DFT results

Task: estimate the DFT (r2SCAN) result for MoThCN₂ (Cc, monoclinic).
Answer: computed least direct gap 0.81 eV

Q: What does hybrid DFT (HSE06) give for Ga₃InAsP₃ (Pmm2, orthorhombic)?
A: The computed least direct gap is 1.65 eV, the density is 4.60 g/cm³ and the energy above competing phases is 38 meV/atom.